1. oxygen vacancy in amorphous Ga–Zn–O (Ga:Zn = 1:2), 156-atom sample no. 6: r2SCAN (remark: a learned potential made the glass; not checked against measurements) ⟨E⟩ over all locally relaxed O sites minus E of the most stable configuration found, charge state +2 1.65 eV, standard deviation of the energy over all O sites at charge +2, each only locally relaxed 0.73 eV
2. interstitial hydrogen in amorphous indium zinc oxide (In:Zn = 1:1), 162-atom sample no. 6: r2SCAN (remark: a learned potential made the glass; not checked against measurements) arithmetic mean of the energies at all O sites, relative to the lowest-energy form found, at charge +1 0.75 eV, root-mean-square deviation of the site energy from its mean over all O sites, q = +1 0.35 eV
3. interstitial hydrogen in amorphous indium gallium oxide (In:Ga = 2:1), 180-atom sample no. 1: r2SCAN (remark: a learned potential made the glass; not checked against measurements) arithmetic mean of the energies at all O sites, relative to the lowest-energy form found, at charge +1 0.97 eV, root-mean-square deviation of the site energy from its mean over all O sites, q = +1 0.38 eV
4. an O vacancy in amorphous InGaZnO4 (cooled at 270 K/ps), 168-atom sample no. 7: r2SCAN (remark: a learned potential made the glass; not checked against measurements) ⟨E⟩ over all locally relaxed O sites minus E of the most stable configuration found, charge state +2 1.86 eV, standard deviation of the energy over all O sites at charge +2, each only locally relaxed 0.77 eV
5. an O vacancy in amorphous In-Ga-Zn oxide (In:Ga:Zn = 1:2:1), 171-atom sample no. 8: r2SCAN (remark: a learned potential made the glass; not checked against measurements) ⟨E⟩ over all locally relaxed O sites minus E of the most stable configuration found, charge state +2 1.55 eV, standard deviation of the energy over all O sites at charge +2, each only locally relaxed 0.82 eV
6. interstitial hydrogen in amorphous indium gallium oxide (In:Ga = 1:1), 180-atom sample no. 5: r2SCAN (remark: a learned potential made the glass; not checked against measurements) arithmetic mean of the energies at all O sites, relative to the lowest-energy form found, at charge +1 0.87 eV, root-mean-square deviation of the site energy from its mean over all O sites, q = +1 0.40 eV
7. interstitial H in amorphous In-Ga-Zn oxide (In:Ga:Zn = 2:1:1), 171-atom sample no. 7: r2SCAN (remark: a learned potential made the glass; not checked against measurements) arithmetic mean of the energies at all O sites, relative to the lowest-energy form found, at charge +1 0.78 eV, root-mean-square deviation of the site energy from its mean over all O sites, q = +1 0.35 eV
8. an O vacancy in amorphous In2O3, 180-atom sample no. 5: r2SCAN (remark: a learned potential made the glass; not checked against measurements) ⟨E⟩ over all locally relaxed O sites minus E of the most stable configuration found, charge state +2 1.29 eV, standard deviation of the energy over all O sites at charge +2, each only locally relaxed 0.66 eV
9. interstitial hydrogen in amorphous gallium zinc oxide (Ga:Zn = 5:1), 174-atom sample no. 1: r2SCAN (remark: a learned potential made the glass; not checked against measurements) arithmetic mean of the energies at all O sites, relative to the lowest-energy form found, at charge +1 1.12 eV, root-mean-square deviation of the site energy from its mean over all O sites, q = +1 0.47 eV
10. H_i in a-In-Ga-Zn-O (In:Ga:Zn = 2:1:3), 162-atom sample no. 6: r2SCAN (remark: a learned potential made the glass; not checked against measurements) arithmetic mean of the energies at all O sites, relative to the lowest-energy form found, at charge +1 1.06 eV, root-mean-square deviation of the site energy from its mean over all O sites, q = +1 0.38 eV
11. a-Ga₂O₃:H_i, 180-atom sample no. 1: r2SCAN (remark: a learned potential made the glass; not checked against measurements) arithmetic mean of the energies at all O sites, relative to the lowest-energy form found, at charge +1 0.94 eV, root-mean-square deviation of the site energy from its mean over all O sites, q = +1 0.34 eV
12. H_i in a-In-Ga-Zn-O (In:Ga:Zn = 1:1:4), 156-atom sample no. 1: r2SCAN (remark: a learned potential made the glass; not checked against measurements) arithmetic mean of the energies at all O sites, relative to the lowest-energy form found, at charge +1 0.70 eV, root-mean-square deviation of the site energy from its mean over all O sites, q = +1 0.30 eV
13. H_i in a-In-Ga-Zn-O (In:Ga:Zn = 3:2:1), 174-atom sample no. 6: r2SCAN (remark: a learned potential made the glass; not checked against measurements) arithmetic mean of the energies at all O sites, relative to the lowest-energy form found, at charge +1 0.79 eV, root-mean-square deviation of the site energy from its mean over all O sites, q = +1 0.38 eV
14. H_i in a-In-Ga-Zn-O (In:Ga:Zn = 3:1:2), 168-atom sample no. 4: r2SCAN (remark: a learned potential made the glass; not checked against measurements) arithmetic mean of the energies at all O sites, relative to the lowest-energy form found, at charge +1 0.78 eV, root-mean-square deviation of the site energy from its mean over all O sites, q = +1 0.37 eV
15. oxygen vacancy in amorphous indium–gallium–zinc oxide (In:Ga:Zn atomic ratio 3:1:1), 168-atom sample no. 7: r2SCAN (remark: a learned potential made the glass; not checked against measurements) ⟨E⟩ over all locally relaxed O sites minus E of the most stable configuration found, charge state +2 1.22 eV, standard deviation of the energy over all O sites at charge +2, each only locally relaxed 0.68 eV
16. H_i in a-In-Ga-Zn-O (In:Ga:Zn = 10:1:1), 177-atom sample no. 6: r2SCAN (remark: a learned potential made the glass; not checked against measurements) arithmetic mean of the energies at all O sites, relative to the lowest-energy form found, at charge +1 0.82 eV, root-mean-square deviation of the site energy from its mean over all O sites, q = +1 0.38 eV